Calculated properties

1. a-HfO$_{2}$ with an OH site density of 6.7 sites/nm², reaction HfCl4 → HfCl3* + Cl* at a full inhibitor layer of pivalic acid (bound by tBuCOOH + OH* → C5H9O2* + H2O; 3.3 per nm²), less one molecule per cell,, surface cell area 1.19 nm²: HSE06-D3(BJ)//r2SCAN+rVV10 (remark: not checked against measurements; in the adsorbed product the ligand only bridges to the surface; one patch of a glass that a learned potential made) reaction energy (from the separated reactants to the adsorbed products) -2.26 eV